First-principles data

At the ωB97X-D3(BJ) level, gaseous RuOCl4⁻ (doublet, anion of: tetrachlorooxoruthenium) shows a widest Cl–Ru–O angle of 115 deg.